First-principles data

crystal, symmetry, system, method, remark, result
reduced-density amorphous InGaZnO4 (ρ = 4.75 g cm⁻³), -, "O atom (neighbours Ga at 1.96 Å (which has 4 O), In at 2.19 Å (5 O), In at 2.21 Å (5 O), In at 2.25 Å (5 O); 2.71 Å from the defect) at an O vacancy (charge +2; the missing O was bonded to 2 In, 1 Ga and 1 Zn; nearest metals Ga at 2.1 Å, In at 2.2 Å, In at 2.7 Å, Zn at 2.9 Å and Ga at 3.1 Å)", r2SCAN ΔSCF, "not checked against measurements; a learned potential made the glass; includes a lasting rearrangement of the glass; without the cell's charged background, about 0.2 eV higher per unit of positive charge", "O 1s chemical shift in binding energy, referenced to the average of all O sites in the defect-free film 1.13 eV"
α-quartz SiO2, P3221, "B on Si's site next to interstitial H, charge 0, atom: O with 2 Si at 1.63 Å, 2.3 Å from the defect", HSE06 ΔSCF on r2SCAN geometries, such values missed their lab check, O 1s XPS chemical shift relative to the defect-free host 0.22 eV